Calculated properties

## hydroxylated α-Al2O3(0001), with 15.3 bridging OH per nm², C atom (in a molecule with no bond to the surface; bonded to 2 H and 2 C; one of 2 alike) of intact adsorbed trimethyl(pyrrolidino)silane, coverage 0.73 per nm²
r2SCAN ΔSCF on r2SCAN+rVV10 geometries results
remark: its lab check passed, but had no case like this
C 1s core-level binding energy (CLBE, from the surface's pre-adsorption vacuum level, aligned to one measured peak): 289.50 eV

## (111)-oriented bixbyite Y2O3 with a bare surface, C atom (in C2H5O; bonded to 2 H, O and C) of reacted EtOH (split into C2H5O (on Y) and H (on O)), surface concentration Γ = 0.52 nm⁻²
r2SCAN ΔSCF on r2SCAN+rVV10 geometries results
remark: its lab check passed, but had no case like this; other products may be lower
C 1s core-level binding energy (CLBE, from the surface's pre-adsorption vacuum level, aligned to one measured peak): 291.27 eV

## α-cristobalite SiO2(101) surface with 4.9 single silanol groups per nm², C atom (in C10H10O3Y; bonded to H, O and 2 C; one of 2 alike) of the adsorbed product of the step O-Y(C5H5)2* + O3 → O-Y(C5H5)(C5H5O3)* (earlier: YCp3 binds at O-H and loses Cp as CpH), surface concentration Γ = 0.61 nm⁻²
HSE06 ΔSCF on r2SCAN+rVV10 geometries results
remark: its lab check passed, but had no case like this; the product may have lower forms
C 1s core-level binding energy (CLBE, from the surface's pre-adsorption vacuum level, aligned to one measured peak): 291.85 eV

## TiO2(001) (anatase, hydroxylated, terminal OH at 4.7 nm⁻²), C atom (bonded to 3 H and Al; one of 3 alike) of intact adsorbed AlMe3, surface concentration Γ = 0.78 nm⁻²
r2SCAN ΔSCF on r2SCAN+rVV10 geometries results
remark: its lab check passed, but had no case like this; the real surface's full reconstruction is left out; at best metastable, as a reacted form is lower
C 1s core-level binding energy (CLBE, from the surface's pre-adsorption vacuum level, aligned to one measured peak): 288.05 eV

## adsorbate-free Pt (111) facet, C atom (bonded to O and 2 C, and to Pt of the surface) of intact adsorbed acetylacetone (enol), surface concentration Γ = 0.94 nm⁻²
RPBE ΔSCF on r2SCAN+rVV10 geometries results
remark: its lab check passed, but had no case like this
C 1s core-level binding energy relative to EF (calibrated against one experimental peak): 285.32 eV

## hydroxylated m-HfO2(001) at a bridging OH coverage of 7.6 nm⁻², C atom (bonded to 3 H and C) of intact adsorbed EtOH, surface concentration Γ = 0.95 nm⁻²
r2SCAN ΔSCF on r2SCAN+rVV10 geometries results
remark: its lab check passed, but had no case like this
C 1s core-level binding energy (CLBE, from the surface's pre-adsorption vacuum level, aligned to one measured peak): 290.59 eV

## adsorbate-free W (110) facet, C atom (bonded to 2 H and 2 C, and to W of the surface) of intact adsorbed butanal, surface concentration Γ = 0.88 nm⁻²
PBEsol ΔSCF on r2SCAN+rVV10 geometries results
remark: its lab check passed, but had no case like this
C 1s core-level binding energy relative to EF (calibrated against one experimental peak): 285.18 eV

## hydroxylated monoclinic ZrO2(-111), with 4.5 bridging OH per nm², C atom (bonded to 2 H and 2 C; one of 2 alike) of intact adsorbed BuOH, coverage 0.75 per nm²
HSE06 ΔSCF on r2SCAN+rVV10 geometries results
remark: its lab check passed, but had no case like this; a bond of the surface opens
C 1s core-level binding energy (CLBE, from the surface's pre-adsorption vacuum level, aligned to one measured peak): 289.98 eV

## hydroxylated β-Ga2O3(010) at a terminal OH coverage of 5.8 nm⁻² and a bridging OH coverage of 5.8 nm⁻², C atom (in C2H6GaO3; bonded to 3 H and O) of the adsorbed product of the step O-GaMe2* + O3 → O-GaMe(OOOMe)* (earlier: GaMe3 binds at O-H and loses Me as CH4), surface concentration Γ = 0.73 nm⁻²
r2SCAN ΔSCF on r2SCAN+rVV10 geometries results
remark: its lab check passed, but had no case like this; the product may have lower forms
C 1s core-level binding energy (CLBE, from the surface's pre-adsorption vacuum level, aligned to one measured peak): 291.14 eV

## AlN(10-10) surface with every topmost Al capped by one NH2 and every topmost N by one H, C atom (in C2H8AlN2; bonded to 2 H, C and Al) of the adsorbed product of the step N-AlEt2* + N2H4 → N-AlEt(NHNH2)* + C2H6 (earlier: AlEt3 monomer binds at N-H and loses Et as C2H6), surface concentration Γ = 1.08 nm⁻²
HSE06 ΔSCF on r2SCAN+rVV10 geometries results
remark: its lab check passed, but had no case like this; the product may have lower forms
C 1s core-level binding energy (CLBE, from the surface's pre-adsorption vacuum level, aligned to one measured peak): 287.87 eV

## (0001) surface of β-Si3N4 with NH2 and NH coverages of 6.0 and 6.0 nm⁻², C atom (in a molecule with no bond to the surface; bonded to H, 2 C and Ru; one of 8 alike) of intact adsorbed Ru(EtCp)2, surface concentration Γ = 0.67 nm⁻²
HSE06 ΔSCF on r2SCAN+rVV10 geometries results
remark: its lab check passed, but had no case like this
C 1s core-level binding energy (CLBE, from the surface's pre-adsorption vacuum level, aligned to one measured peak): 289.09 eV

## hydroxylated h-La2O3(0001) with 10.0 OH nm⁻², C atom (bonded to O and 2 C, and to O of the surface) of intact adsorbed hexafluoroacetylacetone (enol), surface concentration Γ = 0.83 nm⁻²
PBEsol ΔSCF on r2SCAN+rVV10 geometries results
remark: its lab check passed, but had no case like this; one of several forms of this termination; the surface is metastable, as it has a lower form; a bond of the surface opens; a little less sure, as it converged slowly
C 1s core-level binding energy (CLBE, from the surface's pre-adsorption vacuum level, aligned to one measured peak): 291.94 eV

## clean (001) face of TiSi2 in the C54 structure, C atom (bonded to 3 H and N; one of 8 alike) of intact adsorbed Zr(NMe2)4, surface concentration Γ = 0.64 nm⁻²
RPBE ΔSCF on r2SCAN+rVV10 geometries results
remark: its lab check passed, but had no case like this; the thin slab distorts; the surface is metastable, as it has a lower form; a bond of the surface opens
C 1s core-level binding energy relative to EF (calibrated against one experimental peak): 285.85 eV

## clean (100) surface of MgO, C atom (in a molecule with no bond to the surface; bonded to 2 H and 2 C; one of 2 alike) of intact adsorbed Ru(EtCp)2, surface concentration Γ = 0.71 nm⁻²
r2SCAN ΔSCF on r2SCAN+rVV10 geometries results
remark: its lab check passed, but had no case like this
C 1s core-level binding energy (CLBE, from the surface's pre-adsorption vacuum level, aligned to one measured peak): 289.86 eV

## bare Cu(111), C atom (bonded to 3 H and O; one of 3 alike) of intact adsorbed PO(OMe)3, coverage 1.14 per nm²
PBEsol ΔSCF on r2SCAN+rVV10 geometries results
remark: its lab check passed, but had no case like this; the hole is probably overscreened in this small cell
C 1s core-level binding energy relative to EF (calibrated against one experimental peak): 287.17 eV

## hydroxylated wurtzite ZnO(0001) with a bridging OH density of 5.6 × 10¹⁴ cm⁻², C atom (in CH3; bonded to 3 H, and to Zn of the surface) of reacted AlMe3 (split into C2H6Al (on O) and CH3 (on Zn)), surface concentration Γ = 0.92 nm⁻²
r2SCAN ΔSCF on r2SCAN+rVV10 geometries results
remark: its lab check passed, but had no case like this; the slab has an unscreened polarization field; the slab's own field lowers the top's lines by roughly 0.2 eV against the substrate's; other products may be lower
C 1s core-level binding energy (CLBE, from the surface's pre-adsorption vacuum level, aligned to one measured peak): 286.40 eV

## pristine (010) facet of Pnma NiSi (smallest lattice constant b), C atom (bonded to H and 2 C, and to Ni of the surface) of intact adsorbed CoCp2, surface concentration Γ = 0.89 nm⁻²
PBEsol ΔSCF on r2SCAN+rVV10 geometries results
remark: its lab check passed, but had no case like this; the thin slab distorts; the surface is metastable, as it has a lower form; partly dissociated, with a bond stretched by over 18%; a bond of the surface opens
C 1s core-level binding energy relative to EF (calibrated against one experimental peak): 284.24 eV

## F/Si(111) (1 ML, one F on each top Si), C atom (bonded to H and 2 C; one of 3 alike) of intact adsorbed pyridine, surface concentration Γ = 0.87 nm⁻²
HSE06 ΔSCF on r2SCAN+rVV10 geometries results
remark: an idealized termination; less sure, as electrons probably drifted into a level that the hole pulls down
C 1s core-level binding energy (CLBE, from the surface's pre-adsorption vacuum level, aligned to one measured peak): 292.02 eV

## adsorbate-free Ru (0001) facet, C atom (bonded to H and 2 C, and to Ru of the surface; one of 4 alike) of intact adsorbed CpH, surface concentration Γ = 0.99 nm⁻²
PBEsol ΔSCF on r2SCAN+rVV10 geometries results
remark: its lab check passed, but had no case like this
C 1s core-level binding energy relative to EF (calibrated against one experimental peak): 284.12 eV

## clean (111) surface of Cu2O, C atom (in C2H5Zn; bonded to 3 H and C, and to Cu of the surface) of reacted ZnEt2 (split into C2H5Zn (on Cu and O) and C2H5O (with O from the slab, with no bond to the surface)), surface concentration Γ = 0.81 nm⁻²
HSE06 ΔSCF on r2SCAN+rVV10 geometries results
remark: its lab check passed, but had no case like this; another termination may be more stable; the surface is metastable, as it has a lower form; includes a rearrangement of the slab; other products may be lower
C 1s core-level binding energy (CLBE, from the surface's pre-adsorption vacuum level, aligned to one measured peak): 290.45 eV

## clean (100) surface of TiN, C atom (bonded to 2 H, and to N and Ti of the surface) of intact adsorbed CH2, surface concentration Γ = 0.86 nm⁻²
r2SCAN ΔSCF on r2SCAN+rVV10 geometries results
remark: its lab check passed, but had no case like this
C 1s core-level binding energy relative to EF (calibrated against one experimental peak): 284.81 eV

## clean (110) surface of GaAs, C atom (in C2H6Al; bonded to 3 H and Al; C-Al 1.95 Å) of the adsorbed product of the step AlMe3 → AlMe2* + Me*, surface concentration Γ = 0.74 nm⁻²
HSE06 ΔSCF on r2SCAN+rVV10 geometries results
remark: its lab check passed, but had no case like this; the product may have lower forms
C 1s core-level binding energy (CLBE, from the surface's pre-adsorption vacuum level, aligned to one measured peak): 288.32 eV

## monoclinic HfO2(001) slab confined between the (001) faces of two Ti3AlC electrodes, C atom (bonded to 6 Ti at 2.01 to 2.16 Å; 4.1 Å from the defect's centre; 2.0 Å into the electrode from the electrode's outer plane) at F on C's site (2.1 Å into the electrode from the electrode's outer plane) in a stack
PBEsol ΔSCF on r2SCAN geometries results
remark: atoms' shifts narrowly missed their lab check; one small model of the interface; includes a wider rearrangement of the stack; the stack's own moments are left out
C 1s BE (vs. EF, calibrated to one measured line): 282.44 eV
C 1s XPS peak shift on the binding-energy scale, measured from the mean position inside the defect-free electrode: 0.10 eV
initial-state component of the C 1s binding-energy shift, referenced to the average peak position inside the electrode in the defect-free structure: 0.11 eV
screening term of ΔBE(C 1s) vs. avg. BE inside the electrode without the defect: -0.01 eV

## distorted form of the adsorbate-free c-TaN(100) surface, C atom (bonded to 2 H, N and C; one of 4 alike) of intact adsorbed SiH2(NEt2)2, surface concentration Γ = 0.65 nm⁻²
RPBE ΔSCF on r2SCAN+rVV10 geometries results
remark: its lab check passed, but had no case like this; the thin slab distorts; the surface is metastable, as it has a lower form; the slab is probably too thin, so it may be 0.4 eV off; the hole is probably overscreened in this small cell
C 1s core-level binding energy relative to EF (calibrated against one experimental peak): 286.75 eV

## amorphous Ta2O5 with 4.7 OH per nm², C atom (in C9H24N3Zr; bonded to 3 H and C; one of 3 alike) of the adsorbed product of the step O-H* + Zr(NEtMe)4 → O-Zr(NEtMe)3* + HNEtMe, coverage 0.79 per nm²
r2SCAN ΔSCF on r2SCAN+rVV10 geometries results
remark: its lab check passed, but had no case like this; one small patch, and a learned potential made the glass; the surface is metastable, as it has a lower form; the product may have lower forms
C 1s core-level binding energy (CLBE, from the surface's pre-adsorption vacuum level, aligned to one measured peak): 289.38 eV

## SiO2 layer on the (001) surface of silicon, added C atom (bonded to 1 H at 1.12 Å and 3 Si at 1.92 to 1.95 Å; 4.1 Å into the Si from the interface) at C on Si's site with added H (charge -1; 3.8 Å into the Si from the interface) in a stack
r2SCAN ΔSCF on HSE06 geometries results
remark: atoms' shifts narrowly missed their lab check; one small model of the interface
C 1s peak position in binding energy (zero at the Si VBM, one-point experimental calibration): 282.61 eV